First-principles data

diamond (C), substitutional Be impurity next to a substitutional Be impurity (Be_{C}–Be_{C}), charge +1, spin 1/2, about Cs symmetry, nucleus: C with 3 C at 1.50 to 1.57 Å and 1 Be at 1.60 Å, 4.06 Å from the atom with the most spin
functional: DD-PBE0 on HSE06 geometries
isotropic ¹³C hyperfine coupling constant: 23.7 MHz
b(¹³C) (where A∥ = a + 2b): 10.1 MHz
Voronoi atomic spin population ρ: 0.073 electrons

4H-SiC (P63mc), Al on Si's site next to B on Si's site, 4H polytype, charge -1, spin 1/2, on the hexagonal site of Si and the quasi-cubic site of Si, about Cs symmetry, nucleus: C with 4 Si at 1.88 to 1.89 Å, 2.95 Å from the atom with the most spin
functional: r2SCAN on HSE06 geometries
remark: in a test radical the isotropic part was over 25% off the all-electron value
isotropic ¹³C hyperfine coupling constant: 15.4 MHz
b(¹³C) (where A∥ = a + 2b): 4.21 MHz